Calculated properties

Formula & Space group & Functional & Result \\
\hline
tantalum molybdenum nitride TaMoN & P4/nmm & r²SCAN & density 13.06 g/cm³; energy above competing phases 17 meV/atom; cohesive energy 6.98 eV/atom; states at Fermi level 0.24 per eV per atom \\
scandium zirconium nitride ScZr$_4$N & C2/c & r²SCAN & density 5.77 g/cm³; energy above competing phases 64 meV/atom; cohesive energy 5.93 eV/atom; states at Fermi level 0.96 per eV per atom \\
Li$_2$GeTe$_3$ & Imm2 & r2SCAN+rVV10 & density 4.37 g/cm³; energy above competing phases 46 meV/atom; cohesive energy 3.04 eV/atom \\
lanthanum palladium germanide LaPd$_2$Ge$_3$ & I4/mmm & r²SCAN & density 7.98 g/cm³; energy above competing phases 64 meV/atom; cohesive energy 4.65 eV/atom; states at Fermi level 0.47 per eV per atom \\